crystal & symmetry & case & theory & remark & result \\
\hline
C2H8FN4O4P & Cc & -0.5% uniaxial strain along [001] & DD-RSH-CAM & - & theoretical E$_g$^dir 9.663 eV \\
CoAg$_3$Au$_3$In$_5$ & P3m1, trigonal & - & DFT-PBEsol & - & DOS near E$_F$ (about ±0.4 eV) 0.618 states/eV per atom; spin polarization P close to the Fermi level -37.70 %; largest on-site spin moment 1.697 μB \\
In$_2$WO$_6$ & I$\bar{4}$2m, tetragonal & - & MACE-MPA-0 (machine-learned potential) & - & G$_{VRH}$ 43.09 GPa; modulus of elasticity (Hill average) 116.3 GPa; c$_{11}$ 162.8 GPa; c$_{12}$ 125.3 GPa; c$_{13}$ 96.73 GPa; c$_{33}$ 201.1 GPa \\
Ni2Al3 & I4/mmm & - & AM05 & - & DOS near E$_F$ (about ±0.2 eV) 0.267 states/eV per atom \\
BaPbSc$_4$O$_8$ & F$\bar{4}$3m, cubic & - & SevenNet-0 (machine-learned potential) & - & G$_{VRH}$ 21.48 GPa; modulus of elasticity (Hill average) 60.71 GPa; c$_{11}$ 132.5 GPa; c$_{12}$ 107.9 GPa; c$_{44}$ 31.22 GPa; Hill-averaged Poisson ratio 0.413 \\
pyrite-type SiN$_2$ & - & +2.4% uniaxial strain along [001], other dimensions held & GFN1-xTB (tight binding) & - & average electron effective mass 2.03 mₑ \\
Ru4CoAu4 & I4/mmm & -2.4% biaxial strain in the (100) plane & HISS & - & magnetic moment per atom 1.21 μB/atom \\
GaBiTa$_2$O$_8$ & Cm, monoclinic & - & mBJ & doubtful & m$_h$* (harmonic average over directions) 2.286 mₑ \\